DFT results

We ran DFT (LDA) on AgIn (space group P4/mmm) ((001)-plane biaxial strain: +2.4%) and found that its density of states within about 0.2 eV of the Fermi level is 0.351 states/eV per atom, its mean Fermi velocity is 11.47 10⁵ m/s and its mean in-plane stress, positive in tension is 2.087 GPa.
We ran DFT (PBE) on Bi$_{3}$Sb (space group Cm) (+0.75% uniaxial strain parallel to [100]) (remark: doubtful) and found that its density of states within about 0.2 eV of the Fermi level is 0.093 states/eV per atom.
In the lab, Ni3Fe (Pm-3m) shows an ordered moment of 2.97 μB (Cu3Au type (L1_2), for Fe, 298 K, neutron diffraction and magnetization). When L12 Ni3Fe (space group Pm-3m) is calculated with DFT (PBE), the density of states within about 0.2 eV of the Fermi level is 0.741 states/eV per atom, the mean Fermi velocity is 3.288 10⁵ m/s, the spin polarisation near the Fermi level is -59.41 % and the largest spin moment on one atom is 2.880 μB.
We ran DFT (r2SCAN) on Ti4AlC2As (space group P-6m2) (+3% uniaxial strain along [1-100], other dimensions held) and found that its density of states within about 0.2 eV of the Fermi level is 0.515 states/eV per atom, its energy relative to the unstrained cell is 8.815 meV/atom and its uniaxial stress, positive in tension is 7.272 GPa.
When CaF2-type Ga$_{2}$Pt ((001)-plane biaxial strain: +0.8%) is calculated with vdW-DF-cx, the density of states within about 0.2 eV of the Fermi level is 0.415 states/eV per atom, the mean Fermi velocity is 9.965 10⁵ m/s, the energy relative to the unstrained cell is 0.280 meV/atom and the mean in-plane stress, positive in tension is 0.541 GPa.
We ran DFT (LDA) on Hg$_{3}$Pt$_{2}$Sn (space group R3m) and found that its density of states within about 0.2 eV of the Fermi level is 0.457 states/eV per atom.
When In2NSb (space group P-4m2) is calculated with DFT (PBE) (remark: doubtful), the density of states within about 0.2 eV of the Fermi level is 0.421 states/eV per atom.
We ran DFT (LDA) on AgMo (space group Cmmm) and found that its density of states within about 0.2 eV of the Fermi level is 0.669 states/eV per atom and its mean Fermi velocity is 5.764 10⁵ m/s.
We ran DFT (r2SCAN) on TiCo3Al2 (space group P-3m1) and found that its density of states within about 0.2 eV of the Fermi level is 0.387 states/eV per atom, its spin polarisation near the Fermi level is 72.58 % and its largest spin moment on one atom is 0.694 μB.
When hcp Ag (space group P6$_{3}$/mmc) ((0001)-plane biaxial strain: -1.2%) is calculated with DFT (PBE), the density of states within about 0.2 eV of the Fermi level is 0.289 states/eV per atom, the mean Fermi velocity is 13.33 10⁵ m/s and the mean in-plane stress, positive in tension is -2.090 GPa.
We ran DFT (r2SCAN) on MoN$_{5}$Ti$_{4}$ (space group R$\bar{3}$m) (+3% uniaxial strain parallel to [0001]) and found that its density of states within about 0.2 eV of the Fermi level is 0.421 states/eV per atom.
We ran WC on O$_{6}$PbTi$_{2}$Zr (space group P4/mmm) and found that its density of states within about 0.2 eV of the Fermi level is 0.319 states/eV per atom.
When SiSn (space group R3m) is calculated with r2SCAN+rVV10 (remark: doubtful), the density of states within about 0.2 eV of the Fermi level is 0.087 states/eV per atom.
We ran DFT (PBEsol) on HfMoN$_{2}$ (space group P$\bar{6}$m2) and found that its density of states within about 0.2 eV of the Fermi level is 0.285 states/eV per atom and its mean Fermi velocity is 2.370 10⁵ m/s.
When C15 HfCo2 (space group Fd-3m) (+3% uniaxial strain along [001], other dimensions held) is calculated with DFT (PBE), the density of states within about 0.2 eV of the Fermi level is 1.290 states/eV per atom, the spin polarisation near the Fermi level is -49.28 %, the largest spin moment on one atom is 0.857 μB, the energy relative to the unstrained cell is 9.159 meV/atom and the uniaxial stress, positive in tension is 7.357 GPa.
We ran DFT (PBE) on Al$_{4}$NiPt$_{3}$ (space group R3) ((0001) biaxial strain, ε$_{∥}$ = +1%, ε$_{⊥}$ = 0) and found that its density of states within about 0.2 eV of the Fermi level is 0.200 states/eV per atom.
When 1T-NiTe$_{2}$ (space group P$\bar{3}$m1) is calculated with DFT (LDA), the density of states within about 0.2 eV of the Fermi level is 0.566 states/eV per atom and the mean Fermi velocity is 5.738 10⁵ m/s.
When AgAl$_{6}$CoCu$_{2}$ (space group P3m1) (strained +2.25% in shear between [1$\bar{1}$00] and [11$\bar{2}$0]) is calculated with DFT (PBEsol), the density of states within about 0.2 eV of the Fermi level is 0.205 states/eV per atom, the energy relative to the unstrained cell is 1.349 meV/atom and the shear stress is 1.319 GPa.
We ran DFT (PBE) on TiTaO4 (space group I-4m2) (-1.5% uniaxial strain along [100]) and found that its density of states within about 0.2 eV of the Fermi level is 0.618 states/eV per atom, its spin polarisation near the Fermi level is 87.44 %, its largest spin moment on one atom is 0.667 μB, its energy relative to the unstrained cell is 0.010 meV/atom and its uniaxial stress, positive in tension is -1.781 GPa.
We ran DFT (PBEsol) on CrTe$_{3}$Zn$_{2}$ (space group Imm2) and found that its density of states within about 0.2 eV of the Fermi level is 0.411 states/eV per atom, its spin polarisation near the Fermi level is 100 % and its largest spin moment on one atom is 4.180 μB.
We ran DFT (r2SCAN) on C$_{4}$Mo$_{3}$Nb$_{3}$ (space group P4mm) ((001)-plane biaxial strain: +1.6%) and found that its density of states within about 0.2 eV of the Fermi level is 0.458 states/eV per atom, its energy relative to the unstrained cell is 10.62 meV/atom and its mean in-plane stress, positive in tension is 8.472 GPa.
We ran DFT (PBE) on AsB$_{4}$N$_{3}$ (space group Cm) (in the B$_{4}$N$_{3}$P lattice) and found that its density of states within about 0.2 eV of the Fermi level is 0.025 states/eV per atom.
We ran optB88-vdW on RuBr3 (space group P63/mcm) (-1.2% biaxial strain in the (0001) plane) and found that its density of states within about 0.2 eV of the Fermi level is 0.724 states/eV per atom.
We ran rVV10 on AuInSeTe (space group R3m) (+2.4% uniaxial strain along [0001]) and found that its density of states within about 0.2 eV of the Fermi level is 0.237 states/eV per atom and its mean Fermi velocity is 4.355 10⁵ m/s.